Calculated properties

At the r²SCAN+rVV10 level, a sheet of 3R-MoS2 (R3m) (5 layers) (remark: doubtful) shows a CBM depth below vacuum of 4.62 eV. In experiments on MoS2 (P63/mmc), the electron affinity is 4 eV.

According to GLLB-SC, Zr3Si3N8 (C2) (remark: doubtful) has a hole eff. mass (directional harmonic avg.) of 1.570 m_e.

At the HSE06@PBE level, willemite-II Si3N4 (I-43d) shows a calculated largest gap near E_F of 5.582 eV and a calculated gap between the highest occupied and lowest unoccupied levels of 5.582 eV. In experiments on Si3N4 (amorphous), the band gap is 5.0 eV (approximate value).

At the PET-OMat-S+D3(BJ) (machine-learned potential) level, an atomically thin sheet of In2SeS (R3m) (2-layer stack) shows an energy of cleavage of 0.31 J/m².

At the DFT (LDA) level, a (10-10) slab of NiAs-type molybdenum mononitride (5.0 Å thick film) shows a ⟨d_NN⟩ of 2.057 Å, a distance between the top and bottom atomic planes of the slab of 3.605 Å and a shortest interatomic distance d_min of 2.057 Å.

At the HSE06@PBE level, a (10-10) slab of KTlCl2 (P-3m1) (11.2 Å thick film) shows an ionization energy of 6.77 eV.

According to DFT-PBE, neutral V_P in rock salt tin monophosphide (32-atom host supercell, P-rich regime) (remark: doubtful) has an E_form of 0.76 eV.

According to DFT-PBEsol, a (110) slab of LiMgPdHg (F-43m) (9.2 Å thick film) has a work function of 4.09 eV.